{"compound": "amorphous InGaZnO4", "system": "O atom (neighbours Zn at 1.98 Å (which has 4 O), In at 2.08 Å (5 O), In at 2.13 Å (4 O), Ga at 2.32 Å (4 O); 2.23 Å from the defect) at an O vacancy (charge 0; the missing O was bonded to 1 In, 2 Ga and 1 Zn; nearest metals Ga at 1.5 Å, Ga at 1.7 Å, Zn at 2.2 Å, In at 2.4 Å and Ga at 3.5 Å)", "method": "r²SCAN", "remark": "such values missed their lab check; a learned potential made the glass", "NQCC C_Q for ¹⁷O [MHz]": 4.18, "EFG asymmetry parameter η": 0.42}
{"compound": "Si(100)-(2×1) with H-Si-Si-H surface dimers", "system": "reaction Si-H* + AlMe2(OiPr) → Si-AlMe(OiPr)* + CH4 (ligand exchange on a hydrogen-ended surface), 1.18 nm² surface cell", "method": "rev-vdW-DF2//r2SCAN+rVV10", "remark": "not checked against measurements", "adsorption energy before reaction (negative if bound) [eV]": -0.50, "energy of reaction between isolated reactants and isolated products [eV]": -0.82, "reaction energy ΔE, separated reactants → adsorbed products (before desorption) [eV]": -0.98, "product desorption energy [eV]": 0.16}
{"compound": "freestanding (100)-oriented HfO₂ thin film 2 cation layers thick, cut from the ferroelectric orthorhombic Pca2_1 phase", "system": "polar axis: c, surface substitution: one O by 2 F, substitutions per face: 2, cell area: 25 Å²", "method": "one-shot HSE06 on r2SCAN+rVV10 orbitals and geometries", "remark": "not checked against measurements; the k-mesh can miss a band edge", "VBM depth below the mean vacuum level of the two faces [eV]": 10.61, "electron affinity averaged over both surfaces [eV]": 3.75, "calculated band gap (counting any surface states) [eV]": 6.9}
{"compound": "zinc-blende Si₀.₅Ge₀.₅", "system": "Cu(Si), an ordered alloy, charge -2, spin 1/2, about Cs symmetry, nucleus: Cu with 4 Ge at 2.32 to 2.36 Å, part of the defect, 2.36 Å from the atom with the most spin", "method": "r2SCAN on HSE06 geometries", "remark": "not checked against measurements", "copper-63 quadrupolar coupling constant [MHz]": -39.9}
{"compound": "amorphous In-Ga oxide (In:Ga = 3:1)", "system": "In atom (bonded to 5 O; 2.31 Å from the defect) at an O vacancy (charge 0; the missing O was bonded to 4 In; nearest metals In at 1.8 Å, In at 2.2 Å, In at 2.3 Å, In at 2.4 Å and Ga at 3.6 Å)", "method": "HSE06 on r2SCAN geometries", "remark": "such values missed their lab check, which had only other elements; a learned potential made the glass", "C_Q (e²qQ/h) of ¹¹⁵In [MHz]": 247}
{"compound": "S solute at the bcc Mo Σ13 (510)[001] STGB", "system": "interstitial solute, N/A = 3.95 nm⁻²", "method": "r²SCAN", "minimum S–Mo separation [Å]": 2.40, "q_Bader(S solute) [e]": -1.17, "grain boundary expansion relative to the clean boundary, measured along the boundary normal [Å]": 0.32}
{"compound": "aqueous [VF6]⁻", "system": "octahedral, singlet", "method": "B3LYP-D4/C-PCM with no outer waters", "r(V–F) [Å]": 1.785}
{"compound": "clean (0001) facet of Ru", "system": "reaction [C2H4S2]H* + Ru(EtCp)2 → [C2H4S2]Ru(EtCp)* + EtCpH (Ru(EtCp)2 = bis(ethylcyclopentadienyl)ruthenium) at a full inhibitor layer of 1,2-ethanedithiol (bound by ethanedithiol → C2H5S2* + ½ H2; 3.2 per nm²), 1.57 nm² surface unit cell, gas-phase pressure of 10 Pa", "method": "transition-state theory on r2SCAN+rVV10", "remark": "not checked against measurements; with estimated vibrations", "log10 of the prefactor of the reaction from the adsorbed state in s⁻¹ at 250 °C": 12.8, "decadic logarithm of the rate coefficient in s⁻¹ for reaction out of the adsorbed state at 250 °C": -4.8}
{"compound": "rock-salt titanium(III) nitride", "system": "Ag(Ti)-V(Ti) pair, most stable configuration on the diffusion path", "method": "r²SCAN", "remark": "a rival form or path lies close; not checked against measurements", "defect relaxation volume [Å³]": 3.7}
{"compound": "4H-SiC (P63mc) with Bi on 6.25% of the C sites (3.0×10²¹ cm⁻³)", "system": "periodic array of neutral dopants, site beside 4 Si (hexagonal), at the undoped r2SCAN lattice, site symmetry 3m, no spin-orbit coupling", "method": "HSE06 on r2SCAN geometries", "remark": "not checked against measurements; another form is close in energy, and other methods may prefer it; the valence band edge is ill-defined", "calculated mean energy of the third-lowest majority-spin impurity band in the gap (above the valence band edge) [eV]": 1.85, "calculated bottom of the third-lowest majority-spin impurity band in the gap (above the valence band edge) [eV]": 1.61, "calculated top of the third-lowest majority-spin impurity band in the gap (above the valence band edge) [eV]": 2.37, "filling of the third-lowest majority-spin impurity band in the gap [%]": 89, "share on Bi of the third-lowest majority-spin impurity band in the gap [%]": 36, "share on Bi's neighbors of the third-lowest majority-spin impurity band in the gap [%]": 21}
{"compound": "fluorinated α-Al2O3(1-102), with 8.2 terminal F and 8.2 bridging F per nm²", "system": "etch step *AlF3 + HF(g) → *AlF3-F + H (on 1 O) (HF splitting its H-F bond), 1.22 nm² surface cell", "method": "rev-vdW-DF2//r2SCAN+rVV10", "remark": "not checked against measurements; the surface is metastable, as it has a lower form", "reactant adsorption energy (negative if bound) [eV]": -1.32}
{"compound": "Ti-doped polar orthorhombic ZrO₂ (Pca2₁) with Ti on 9.38% of cation sites", "system": "stress-free, one SQS (Zr₂₉Ti₃O₆₄), homogeneous switching, polar layers become spacers and spacers become polar", "method": "r²SCAN", "remark": "the same calculation in r2SCAN+rVV10 missed its lab check; another path to the same state is lower; real films switch at far lower fields", "forward intrinsic coercive field (maximum-slope estimate from the switching path) [MV/cm]": 8.9, "intrinsic Ec from the steepest slope of the path (backward) [MV/cm]": 9.0}
{"compound": "gas-phase reaction Si(CH3)3(NHSi(CH3)3) + Si(OH)(CH3)(OSiH3)2 → Si(CH3)(OSiH3)2(OSi(CH3)3) + Si(CH3)3(NH2)", "system": "second reactant: a molecular model of a silanol beside a methyl; surface modeled: a low-k organosilicate", "method": "PBE0-D3(BJ)//ωB97X-D3(BJ)", "remark": "not checked against measurements", "enthalpy change from reactants to products at 298 K [kJ mol⁻¹]": -58.8}
{"compound": "the gas-phase ion-pair formation e⁻ + AlH2(OMe) → AlH2⁺ + OCH3⁻ + e⁻", "method": "PBE0-D3(BJ)//ωB97X-D3(BJ)", "remark": "not checked against measurements", "thermodynamic threshold (T = 0 K) [eV]": 10.48}
{"compound": "gaseous AsO2H⁻", "system": "doublet, anion of: hydridodioxoarsenic", "method": "ωB97X-D3(BJ)", "As(center)–O(ligand) distance [Å]": 1.665, "As–H interatomic distance [Å]": 1.569, "bond angle ∠(H–As–O) [deg]": 105, "∠O–As–O [deg]": 121}
{"compound": "interstitial H near the SiO₂/Si(111) interface", "system": "z = 2.0 Å into a-SiO₂ (z = 0 at interface 2), nearest bonded atoms 1 O at q = +1 and 1 H at q = -1", "method": "HSE06", "remark": "one site in one model; the defect moves or rebonds away from this site", "net spin magnetic moment in charge state -1 [Bohr magnetons]": 0.00, "d_min of the H atom (bond to H, q = -1) [Å]": 0.745, "IAO charge of the H atom, charge state -1 [e]": -0.02}
{"compound": "gaseous HCOCl", "system": "name: formyl chloride", "method": "ωB97M-V//ωB97X-D3(BJ)", "O 2p contribution to the orbital from which the electron is removed in vertical ionisation [%]": 68, "Cl 3p contribution to the orbital from which the electron is removed in vertical ionisation [%]": 21, "H 1s contribution to the orbital from which the electron is removed in vertical ionisation [%]": 10, "RMS radius of the vertically ionized orbital [Å]": 1.5}
{"compound": "gaseous ReI3", "system": "name: rhenium triiodide", "method": "ωB97X-D3(BJ)", "zero point energy (ZPE) [eV]": 0.049}
{"compound": "one H atom captured in an O vacancy in a-InSnZnO_x (In:Sn:Zn = 3:1:2)", "system": "one H–Zn bond (1.69 Å) and one H–In bond (1.91 Å), first O neighbour of H at 2.44 Å, defect in the -1 charge state", "method": "r²SCAN", "remark": "a learned potential made the glass; this method's wavenumbers just missed their lab check", "harmonic ν_max of H [cm^-1]": 1418, "QTAIM charge of H [e]": -0.47}
{"compound": "cubic PtAl₂ (platinum dialuminide)", "space_group": "Fm3̄m", "system": "V_Al–F complex, F coordinated by 2 Al, one Pt displaced from its lattice site onto the Al sublattice", "method": "r2SCAN+rVV10 on rescaled r2SCAN geometries", "remark": "not checked against measurements; a lower, broken-up form of the interstitial isn't counted", "ZPE-uncorrected E_bind(F_i–vacancy) with attraction taken as positive [eV]": 1.05, "energy released when the vacancy captures an interstitial F atom (positive if exothermic, with r²SCAN zero-point correction) [eV]": 1.06}
{"compound": "monoclinic ZrO2", "space_group": "P21/c", "system": "Ti on Zr's site, charge +1, spin 1/2, about C1 symmetry, nucleus: O with 1 Ti at 1.86 Å and 2 Zr at 2.19 to 2.24 Å, 2.61 Å from the atom with the most spin", "method": "HSE06", "remark": "a lower, rearranged state exists", "¹⁷O Fermi contact term [MHz]": -13.7, "¹⁷O dipolar hyperfine coupling T (A∥ = a_iso + 2T) [MHz]": -13.2, "quadrupolar coupling constant χ of oxygen-17 [MHz]": -1.94, "EFG asymmetry parameter η": 0.85, "Voronoi atomic spin population ρ [electrons]": 0.079, "PAW-sphere s spin population of the atom [electrons]": 0.002}
{"compound": "fluorinated β-Ga2O3(010), with 11.6 F per nm²", "system": "ligand transfer F* + GeCl4 → Cl* + GeFCl3, which hands Cl to a top Ga atom (originally bonded to 3 F and 2 O), 1.37 nm² cell", "method": "HSE06-D3(BJ)//r2SCAN+rVV10", "remark": "r2SCAN+rVV10 missed its lab check on barriers; the ligand ends on another atom; the surface is metastable, as it has a lower form", "effective activation energy Ea,eff (largest uphill climb from any state to a later one, desorption included) [eV]": 0.52}
{"compound": "orthorhombic TiSi₂ (titanium disilicide)", "space_group": "Fddd", "system": "C54 cell with b < a < c, fully relaxed shear deformation in the (001)[100] slip system", "method": "RPBE", "true shear stress at a shear strain of 21% [GPa]": 13.6, "true shear stress at a shear strain of 24.5% [GPa]": 14.0, "true shear stress at a shear strain of 26.2% [GPa]": 13.7, "true shear stress at a shear strain of 28% [GPa]": 13.0}
{"compound": "Ir", "space_group": "Fm-3m", "system": "free-standing 1.09 nm thick (110) film, 8 atomic layers, with 9.5 Cl atoms/nm² adsorbed in an ordered layer on the top face", "method": "PBEsol on rescaled r2SCAN geometries", "remark": "functionals differ widely on its moments", "highest atom-resolved magnetic moment [Bohr magnetons]": 0.00}
{"compound": "orthorhombic NbSn₂", "space_group": "Fddd", "system": "r2SCAN-relaxed structure, a < b < c", "method": "LAK + Boltzmann transport with a constant mean free path", "remark": "the same calculation in r2SCAN missed its lab check", "nH(295 K) from the magnitude of the mean Hall coefficient [×10²² cm⁻³]": 11.2, "Hall mobility per nanometre of carrier mean free path (T = 295 K) [cm² V⁻¹ s⁻¹]": 0.269}
{"compound": "H-elimination step cyclo[CH₂CH₂CH₂CH₂CH₂]* → cyclo[CH₂CH₂CH₂CH₂CH]* + H* on an Rh(111) slab", "method": "harmonic transition-state theory on RPBE//rev-vdW-DF2", "remark": "the reactant is unbound in this method, so this means little", "lg(k_fwd/s⁻¹) at 200 °C": 5.4, "lg(k_fwd/s⁻¹) at 300 °C": 6.6, "lg(k_fwd/s⁻¹) at 400 °C": 7.5}
{"compound": "fourth intermediate in the aqueous cleavage of the Si-N bond of Si(SiH3)(NH2)2-NHSiH3 (a cluster model of silicon-rich nitride) by HF with H3O⁺", "system": "3 further explicit waters, etchant at 1 mol/L, its parts already together, associative path; at this point: adduct", "method": "ωB97M-V/SMD//B3LYP-D4", "bond order (Wiberg) of the Si–N linkage to the departing fragment": 0.43, "IAO atomic charge at the Si centre [e]": 1.45, "IAO-derived partial atomic charge on the N being displaced [e]": -0.91}
{"compound": "ionizing collision of an electron with a free WOCl₄ molecule producing WOCl₃ + Cl⁺ + 2e", "method": "CCSD(T)//ωB97X-D3(BJ)", "remark": "not checked against measurements; some of this molecule's thresholds have a large triples correction", "thermodynamic threshold (T = 0 K) [eV]": 15.77}
{"compound": "hydrogenated amorphous silicon carbon nitride (SiCN:H) with 39 at.% H (model composition Si₃₆N₂₂C₂₈H₅₄)", "system": "reaction Si-CH3 + H2 → Si-H + CH4 of one molecule with one Si-CH3 bond, before reaction, with the molecule adjacent to one 1.86 Å bond selected for low transition-state energy, the Si under attack bound to 3 N and 1 C, the leaving C to 3 H and 1 Si at 109°, 112° and 113° from the bond", "method": "r2SCAN+rVV10", "remark": "the glass is a bond-switching model", "separation between the Si under attack and the departing C [Å]": 1.87, "distance between the attacked Si and the attacking H of the molecule [Å]": 4.95, "interatomic distance between the reacting molecule's attacking H and the migrating H [Å]": 0.75, "distance between the leaving C and the transferred H [Å]": 3.97}
{"compound": "amorphous TiO₂ with 4.1 OH/nm²", "system": "tetrakis(dimethylamido)hafnium adsorbed on a full inhibitor layer of acetic acid (bound by AcOH + OH* → C2H3O2* + H2O; 4.1 per nm²), 1.46 nm² surface unit cell, gas-phase pressure of 10 Pa", "method": "transition-state theory on optB88-vdW//r2SCAN+rVV10", "remark": "not checked against measurements; one patch of a glass that a learned potential made; with estimated vibrations", "common logarithm of the fraction of sites occupied by the intact molecule at equilibrium at 250 °C, disregarding reactions": -7.2}
{"compound": "C–Sr pair (neutral atoms, isolated)", "system": "lowest state found, head-on (180° c.m. scattering), c.m. energies", "method": "scalar-relativistic LDA", "remark": "not checked against measurements", "r_min(E = 1000 eV) [Å]": 0.3922, "r_min(E = 3000 eV) [Å]": 0.245}
{"compound": "electron-induced dipolar dissociation of gaseous Al(O₂CH)₃ into Al(O₂CH)₂⁺ and O₂CH⁻", "method": "PBE0-D3(BJ)//ωB97X-D3(BJ)", "remark": "not checked against measurements", "thermodynamic threshold (T = 0 K) [eV]": 8.57}